[r2SCAN] Hf₃Co₂NiGa₃ (space group P-62m, No. 189): net magnetization = 0.00 μ_B/atom
[r2SCAN+U+rVV10] Rb₂TlCrBr₆ (space group P2₁/c, No. 14): net magnetization = 0.00 μ_B/atom
[r2SCAN] CoPt (space group Pmma, No. 51): net magnetization = 1.28 μ_B/atom; vs lab value: CoPt (L1_0, P4/mmm): saturation moment per atom 0.95 μB (sample only partially ordered, neutron diffraction)
[r2SCAN+U] RbLiPuBr₅ (space group C2/c, No. 15): net magnetization = 0.62 μ_B/atom
[r2SCAN] Sr₅Ir₃O₁₂ (space group P-62m, No. 189): net magnetization = 0.08 μ_B/atom
[r2SCAN] FeIr₂ (space group Cm, No. 8): net magnetization = 0.00 μ_B/atom
[r2SCAN] Na₄Pu₃VS₈ (space group R-3m, No. 166): net magnetization = 1.06 μ_B/atom
[r2SCAN] LaGdO3 (space group Pnma): net magnetization = 0.00 μ_B/atom
[r2SCAN] LiPu₂F₈ (space group C2/m, No. 12): net magnetization = 0.00 μ_B/atom
[r2SCAN] Sr₂RhIrO₈ (space group P-1, No. 2): net magnetization = 0.00 μ_B/atom
[r2SCAN+rVV10] ReSbOF₉ (space group P2₁/c, No. 14): net magnetization = 0.00 μ_B/atom
[r2SCAN] CoZnSn (space group P2₁/m, No. 11): net magnetization = 0.42 μ_B/atom
[r2SCAN] Ba₂InGe (space group P2₁/m, No. 11): net magnetization = 0.00 μ_B/atom
[r2SCAN] EuThSi₂O₇ (space group C2, No. 5): net magnetization = 0.64 μ_B/atom
[r2SCAN+U] BaCaVF₆ (space group P-31c, No. 163): net magnetization = 0.33 μ_B/atom
[r2SCAN+U] Fe₂OBr₂ (space group Fddd, No. 70): net magnetization = 0.00 μ_B/atom